First-principles data

* B2RuSc in Pnma: DFT (r2SCAN) Ru NQCC (absolute value) 66.1 MHz, highest NQR transition frequency for Ru 18.4 MHz, electric field gradient (EFG) Vzz at boron nuclei -0.45 ×10²¹ V/m², η of the EFG at B 0.82, B NQCC (absolute value) 0.444 MHz, highest NQR transition frequency for B 0.246 MHz
* AgMg4Rh in P4/mmm: DFT (r2SCAN) atomic volume 18.0 Å^3/atom
* Ag4Au in C2/m: DFT (r2SCAN) ε2 at 3 eV excluding the intraband (Drude) term 2.0, ε2 at 5 eV excluding the intraband (Drude) term 4.2
* CCr2Ge in R-3m: DFT (r2SCAN) Cr-3d N(EF) per eV per Cr atom 0.89, Ge-4s N(EF) per eV per Ge atom 0.038, Ge-4p N(EF) per eV per Ge atom 0.38, C-2p N(EF) per eV per C atom 0.093
* BiPRb2Sn2 in P3m1: r²SCAN+rVV10 avg. Bader charge (Rb) 0.72 e, avg. Bader charge (Sn) 0.13 e, avg. Bader charge (Bi) -0.61 e, avg. Bader charge (P) -1.09 e
* Ir4LaSn6 in I-42m: DFT (r2SCAN) ε2 at 3 eV excluding the intraband (Drude) term 20, ε2 at 5 eV excluding the intraband (Drude) term 12
* BiSb2Se4 in Cmcm: r²SCAN+rVV10 number of 4p electrons per selenium atom in filled states 4.5, selenium 4p band centre (filled states only, Fermi level at zero) -3.58 eV
* O5RhScSr2 in Cmc2_1: hybrid DFT (HSE06) calculated energy band gap 2.90 eV
* BMo3 in Cmcm: DFT (r2SCAN) first-neighbor distance r(Mo–B) 2.30 Å
* Fe2Pd5Pt2 in C2/m: DFT (r2SCAN) bulk elastic modulus 199 GPa
* K2CuTe2 in C2/m: r²SCAN+rVV10 number of 3p electrons per potassium atom in filled states 6.0, potassium 3p band centre (filled states only, Fermi level at zero) -14.17 eV, number of 3d electrons per copper atom in filled states 9.8, copper 3d band centre (filled states only, Fermi level at zero) -2.58 eV, number of 5s electrons per tellurium atom in filled states 1.8, tellurium 5s band centre (filled states only, Fermi level at zero) -10.57 eV
* Pb2MgTeO8 in Cmmm: r²SCAN + SOC energy separation of the spin-split valence bands 0.00 meV, valence-band spin-splitting coefficient α 0.00 eV Å, CB spin splitting 0.00 meV, linear spin-splitting coefficient of the conduction band 0.00 eV Å
* RbRh2BiSb in I4mm: r²SCAN+rVV10 number of 6p electrons per bismuth atom in filled states 3.4, bismuth 6p band centre (filled states only, Fermi level at zero) -3.35 eV, number of 5s electrons per antimony atom in filled states 1.6, antimony 5s band centre (filled states only, Fermi level at zero) -10.05 eV, number of 5p electrons per antimony atom in filled states 3.5, antimony 5p band centre (filled states only, Fermi level at zero) -3.58 eV
* AsLa5NSb2 in P4/mmm: r²SCAN+rVV10 calculated energy band gap 0.00 eV
* Al7La2Zn in P4mm: DFT (r2SCAN) ε2 at 3 eV excluding the intraband (Drude) term 20, ε2 at 5 eV excluding the intraband (Drude) term 7.0
* AgAu2InMg2Y3 in Amm2: DFT (r2SCAN) first-neighbor distance r(Mg–Ag) 2.75 Å, first-neighbor distance r(Ag–In) 2.84 Å, first-neighbor distance r(Mg–Au) 2.91 Å, first-neighbor distance r(Y–Au) 3.03 Å